1. GeTeSe (No. 24): AFQMC on cohesion (with the RPA's size correction) cohesive energy from auxiliary-field quantum Monte Carlo 3.16 eV/atom, fraction of the cohesive energy due to electron correlation 56 %
2. silver copper sulfide (No. 63): AFQMC on cohesion (with the RPA's size correction) cohesive energy from auxiliary-field quantum Monte Carlo 3.28 eV/atom, fraction of the cohesive energy due to electron correlation 56 %
3. RbAgF<sub>4</sub> (No. 12): AFQMC on cohesion (with the RPA's size correction) cohesive energy from auxiliary-field quantum Monte Carlo 2.91 eV/atom, fraction of the cohesive energy due to electron correlation 49 %
4. AlPO4 (I-4): AFQMC on cohesion (with the RPA's size correction) cohesive energy from auxiliary-field quantum Monte Carlo 5.91 eV/atom, fraction of the cohesive energy due to electron correlation 32 %
5. MgZnC (No. 216): AFQMC on cohesion (with the RPA's size correction) cohesive energy from auxiliary-field quantum Monte Carlo 3.18 eV/atom, fraction of the cohesive energy due to electron correlation 47 %
6. sodium diselenide (No. 194): AFQMC on cohesion (with the RPA's size correction) cohesive energy from auxiliary-field quantum Monte Carlo 2.83 eV/atom, fraction of the cohesive energy due to electron correlation 40 %
7. antifluorite Rb2Se (Fm-3m): AFQMC on cohesion (with the RPA's size correction) cohesive energy from auxiliary-field quantum Monte Carlo 2.67 eV/atom, fraction of the cohesive energy due to electron correlation 37 %; vs experimental value: cohesive energy 2.78 eV per atom (heats of formation)
8. Li2PbMgO4 (I-4m2): AFQMC on cohesion (with the RPA's size correction) cohesive energy from auxiliary-field quantum Monte Carlo 4.40 eV/atom, fraction of the cohesive energy due to electron correlation 42 %